formula & symmetry & system & functional & result \\
\hline
CoHf7Zr8O32 & I-42m & - & hybrid DFT (HSE06) & theoretical band gap 2.38 eV \\
Hf$_2$Ta$_2$Al$_3$(11$\bar{2}$0) slab & P6/mmm, no. 191 & - & DFT (r2SCAN) & work function 4.41 eV \\
Ti$_{12}$Sn$_3$O$_{30}$(NO$_2$) & C2, no. 5 & (100) facet & DFT (r2SCAN) & surface energy 1.50 J/m2 \\
Ag2Ga & P-62m & - & DFT (r2SCAN) & density 9.42 g/cm³; energy above competing phases 0 meV/atom; cohesive energy 2.87 eV/atom; states at Fermi level 0.31 per eV per atom \\
Fe3Ni3B2 & P21 & (10-2) surface & DFT (r2SCAN) & work function 4.66 eV \\
SrIrBe & P4/nmm, no. 129 & - & r2SCAN+rVV10 & volume 19.5 Å³/atom \\
Ti$_3$AlH & Pm$\bar{3}$m, no. 221 & ISPIN = 1 & DFT (r2SCAN) & density 4.24 g/cm³; cohesive energy 4.40 eV/atom; states at Fermi level 0.797 per eV per atom \\
Y2PtGe & P21/m & - & DFT-PBEsol & volume 22.2 Å³/atom \\
TlCu$_2$TaS$_4$ & Ama2, no. 40 & - & DD-r2SCANH with spin-orbit coupling & excess of the least direct gap over the band gap by DD-r2SCANH 0.01 eV \\
Tl$_2$CdTe$_2$ & P2$_1$/c, no. 14 & - & DFT (r2SCAN) & electronic permittivity by r2SCAN 11.86 \\
SrCu$_2$Al$_3$ & Cmcm, no. 63 & - & DFT (r2SCAN) & net moment 0.00 μB/atom \\
Bi$_3$InO$_6$ & R$\bar{3}$, no. 148 & - & DFT (r2SCAN) & density 8.41 g/cm³; energy above competing phases 58 meV/atom; cohesive energy 3.97 eV/atom \\
bismuth oxytelluride & I4/mmm, no. 139 & - & r2SCAN+rVV10 & bulk modulus 84 GPa \\
CdAlCl4 & P-1 & - & r2SCAN+rVV10 & energy of formation -1.58 eV/atom \\
CuCd$_2$GaSeS$_3$ & Cm, no. 8 & - & DFT (r2SCAN) & net moment 0.00 μB/atom \\
TiPt2Cu & I4/mmm & (001) surface & r2SCAN+rVV10 & work function 4.66 eV \\